Calculated properties

Formula; Space group; System; Functional; Result
−2% strained Au(111); -; -; PBE; "d-band centroid -3.47 eV; lowest second-layer exchange energy 0.00 eV; upward shift of OH from the scaling line 0.21 eV; ORR overpotential 0.960 V"
NV⁻ defect in diamond containing 0.8 at.% carbon-13; -; -; PBE (216 sites) and PyCCE; "¹³C isotropic hyperfine constant a at the C1 site 119 MHz; number of nuclear quantum memories per colour centre 0.281; Ramsey dephasing time 2.29 µs; Hahn-echo decay time 1.22 ms"
antiperovskite SnLa3C; -; -; r²SCAN+rVV10; magnetic moment 0.00 μB/atom
FeAl2Te4; I-4; -; r2SCAN; "mass per unit volume 4.70 g/cc; formation energy ΔEcp relative to the most competing phases 39 meV/atom; cohesive energy Ec 3.39 eV per atom"
NbCsO3; P-1; -; r²SCAN+rVV10; calculated bandgap 4.09 eV
Hf2S; P63/mmc; (10-11) face; r2SCAN; surface energy 1.91 J/m²
Gd2C3N6; C2/m; -; r2SCAN; "maximum on-site magnetic moment 6.89 μB; magnetization 0.00 T; energy of the lowest non-ferromagnetic order relative to the ferromagnetic state -2 meV per magnetic atom"
Al3InO6; Pna21; -; r2SCAN; volume per atom 10.1 Å³ per atom
OsLuGe; Pnma; -; r2SCAN; "mass per unit volume 13.57 g/cc; formation energy ΔEcp relative to the most competing phases 53 meV/atom; cohesive energy Ec 6.02 eV per atom; DOS(EF) 0.81 per eV per atom"
LaCsO2; P63/mmc; -; r²SCAN+rVV10; "mass per unit volume 6.06 g/cc; formation energy ΔEcp relative to the most competing phases -83 meV/atom; cohesive energy Ec 5.55 eV per atom"
SiC: 4H-SiC with 4 C and 1 H added, structure fb0d28; -; -; PBEsol; net change in energy since the start -2.39 eV
davemaoite (CaSiO3); Pm-3m; -; r2SCAN; magnetic moment 0.00 μB/atom